* amorphous InGaZnO4 (cooled at 270 K/ps), O atom (bonded to 3 Ga and 1 Zn; to 3 Ga without the defect; 2.63 Å from the defect) at interstitial H (charge -1; as H on metal; nearest metals Ga at 1.7 Å, In at 2.3 Å, Ga at 2.5 Å, Ga at 2.6 Å and Zn at 3.1 Å): HSE06 on r2SCAN geometries (remark: such values missed their lab check; a learned potential made the glass; usually not the lowest form at this charge) nuclear quadrupole coupling constant C_Q of ¹⁷O 4.65 MHz